Q: What does r2SCAN meta-GGA give for La on Hf's site next to Ti on Hf's site in HfZrO4 (Pc) (an ordered alloy, in its lowest form at each charge) (remark: the pair may not be bound; the supercell may bias an open shell's anisotropy; not checked against measurements)?
A: The slope of defect formation energy vs. (001) biaxial tensile strain, charge state -3, Fermi level at VBM is -223 meV/% and the dE_f/dε (uniaxial stress ∥ [100], tensile ε > 0, q = -3, EF = E_VBM) is -9 meV/%.

Task: estimate the r2SCAN+rVV10 result for tetragonal (P42/nmc) HfO2 with Al on 6.25% of the cation sites and Mo on 3.12% of the cation sites (stress-free, one quasi-random Hf29Al2MoO64 cell) (remark: the tetragonal cell is distorted, and is tetragonal only on average).
Answer: average volume per cation 33.21 Å^3

Task: estimate the PBEsol + Landauer transport result for Sn solute at the Σ9 (114)[1-10] STGB in fcc Ir (substitutional at Ir site, 3.19 solute atoms/nm²) (remark: the same calculation in r2SCAN missed its lab check on pure metals' clean boundaries; a lower structure may exist; may not be converged).
Answer: ΔγGB (specific resistance change from the clean GB) 0.055 fΩ m², specific resistance (resistance × area) 0.598 fΩ m², R̄ 55.3 % and area-normalized Landauer conductance 0.9235 ×10¹⁵ S/m²

Q: What does rev-vdW-DF2 give for an ordered monolayer of the amine C6H7N (R-NH2 → RNH2*, R = phenyl) on bare NiAl(110) (remark: not checked against measurements; a small difference, which magnifies errors)?
A: The differential reaction energy per molecule from 3.46 to 4.33 molecules/nm² (negative = favorable) is -0.6 eV.

Q: What does HISS give for oxygen vacancy with 2 incorporated hydrogen atoms near the interface of amorphous Al2O3 on amorphous SiO2 (at a depth of 0.5 Å in amorphous SiO2 from interface 1) (remark: one site in one model; a metastable level in HSE06; includes a wider rearrangement of the stack; the same calculation in HSE06 missed its lab check)?
A: The (-1/-2) charge transition level above the a-Al2O3 VBM is 5.15 eV.

Q: What does r2SCAN meta-GGA give for the carbon-phosphorus pair (C_N–P_Si) in Si2N2O (disilicon dinitride oxide) (#36) (global-minimum configuration found for each charge state) (remark: not checked against measurements)?
A: The relaxation volume in charge state +1 with the Fermi level at the valence band maximum is -2.8 Å^3 and the relaxation volume of the defect with charge +1, electron chemical potential at the CBM is 7.9 Å^3.

Task: estimate the r2SCAN meta-GGA result for an O atom (bonded to 3 In and 1 Zn; to 3 In and 2 Zn without the defect; 3.79 Å from the defect) at interstitial H (charge +1; as a hydroxyl; nearest metals In at 2.5 Å, In at 2.6 Å, Zn at 2.7 Å, In at 2.8 Å and Zn at 2.9 Å) in amorphous In-Zn oxide (In:Zn = 2:1) (remark: not checked against measurements; a learned potential made the glass; without the cell's charged background, about 0.2 eV higher per unit of positive charge; with the core hole its sign may differ).
Answer: initial-state O 1s binding energy relative to the average for oxygen in the defect-free film -0.37 eV and change in the atom's initial-state O 1s binding energy on introducing the defect -0.09 eV

Q: What does LAK on r2SCAN geometries give for an O atom (bonded to 1 Ga and 3 Zn at 1.94 to 2.22 Å) in amorphous In-Ga-Zn oxide (In:Ga:Zn = 1:3:6) (defect-free, quenched sample 5) (remark: such values missed their lab check; a learned potential made the glass)?
A: The nuclear quadrupole coupling constant C_Q of ¹⁷O is 3.11 MHz.

Task: estimate the r2SCAN+rVV10//rev-vdW-DF2 result for WCl5 adsorbed on Si-terminated tetragonal WSi2(112) precovered with 6.4 Cl per nm² (1.24 nm² cell) (remark: the same calculation in rev-vdW-DF2 missed its lab check on clean surfaces; the surface itself rearranges; the layer has a lower arrangement that the search missed; may include a further rebuilding of the surface).
Answer: surface binding energy of the adsorbate, Eb (negative if bound) -0.67 eV

Q: What does DFT (PBEsol) give for lattice diffusion of Sb in Rh (remark: the same calculation in r2SCAN missed its lab check)?
A: The Q = E_f + Em (E_f = 0 if no defect must form) is 3.70 eV.

Task: estimate the ωB97X-D3(BJ) result for the gas-phase reaction SnCl2 + HBr → SnBrCl + HCl.
Answer: distance between the Sn and Cl atoms of the reacting bond in the first reactant 2.35 Å, Mayer's bond order for the reacting tin-chlorine bond in the first-listed reactant 1.01, atomic charge of Sn in the first reactant from Hirshfeld population analysis 0.49 e, separation between the H and Br atoms of the second reactant's reacting bond 1.42 Å and Mayer's bond order for the reacting hydrogen-bromine bond in the second-listed reactant 0.99

Task: estimate the r2SCAN meta-GGA result for polar orthorhombic (Pca21) HfO2 with Sc on 6.25% of the cation sites and compensating vacancies on 1.56% of the O sites ((001) film at +3% biaxial strain, one quasi-random Hf30Sc2O63 cell, uniform polarization reversal with oxygen crossing the cation planes, through Pbcm) (remark: the same calculation in r2SCAN+rVV10 missed its lab check; real films switch at far lower fields).
Answer: ideal coercive field from the steepest point of the switching energy profile, forward 18.3 MV/cm and intrinsic coercive field for backward switching, from the steepest slope of the energy path 18.1 MV/cm